amorphous Si13Ge7S80 was studied in HSE06 hybrid DFT (remark: a learned potential made the glass), where its calculated electronic band gap ignoring tail states equals 3.24 eV. Within HSE06 hybrid DFT, a-GeSbS (atomic ratio Ge:Sb:S = 40:15:45) (remark: a learned potential made the glass) is found to have a calculated electronic band gap ignoring tail states of 1.84 eV. a-GaGeAsS (atomic ratio Ga:Ge:As:S = 11:11.5:24:53.5) was studied in HSE06 hybrid DFT (remark: a learned potential made the glass), where its calculated electronic band gap ignoring tail states equals 2.50 eV. a-AsTe (atomic ratio As:Te = 54:46) was studied in HSE06 hybrid DFT (remark: a learned potential made the glass), where its calculated electronic band gap ignoring tail states equals 1.34 eV. Within r2SCAN+D3, a-GeSiSe (atomic ratio Ge:Si:Se = 9:6:85) (remark: a learned potential made the glass) is found to have a calculated electronic band gap ignoring tail states of 1.81 eV. a-GeAsS (atomic ratio Ge:As:S = 29:24:47) was studied in HSE06 hybrid DFT (remark: a learned potential made the glass), where its calculated electronic band gap ignoring tail states equals 2.29 eV. Within HSE06 hybrid DFT, a-GaSiTe (atomic ratio Ga:Si:Te = 12:15:73) (remark: a learned potential made the glass) is found to have a calculated electronic band gap ignoring tail states of 1.35 eV. Within HSE06 hybrid DFT, a-SiAsS (atomic ratio Si:As:S = 18:27:55) (remark: a learned potential made the glass) is found to have a calculated electronic band gap ignoring tail states of 3.03 eV. a-GeAsS (atomic ratio Ge:As:S = 7:27:66) was studied in r2SCAN+D3 (remark: a learned potential made the glass), where its calculated electronic band gap ignoring tail states equals 2.23 eV. a-AsTeSe (atomic ratio As:Te:Se = 42:47.6:10.4) was studied in HSE06 hybrid DFT (remark: a learned potential made the glass), where its calculated electronic band gap ignoring tail states equals 1.45 eV. Within r2SCAN+D3, a-GeAsS (atomic ratio Ge:As:S = 19:31:50) (remark: a learned potential made the glass) is found to have a calculated electronic band gap ignoring tail states of 1.92 eV. Within HSE06 hybrid DFT, a-GaGeSiS (atomic ratio Ga:Ge:Si:S = 15:25:10:50) (remark: a learned potential made the glass) is found to have a calculated electronic band gap ignoring tail states of 2.35 eV. amorphous Ge35S65 was studied in HSE06 hybrid DFT (remark: a learned potential made the glass), where its calculated electronic band gap ignoring tail states equals 2.90 eV. Within HSE06 hybrid DFT, a-As₂SbSe₂ (remark: a learned potential made the glass) is found to have a calculated electronic band gap ignoring tail states of 1.81 eV. a-GeSiSe (atomic ratio Ge:Si:Se = 18.5:15:66.5) was studied in HSE06 hybrid DFT (remark: a learned potential made the glass), where its calculated electronic band gap ignoring tail states equals 2.56 eV. a-GaTe (atomic ratio Ga:Te = 15:85) was studied in HSE06 hybrid DFT (remark: a learned potential made the glass), where its calculated electronic band gap ignoring tail states equals 1.15 eV.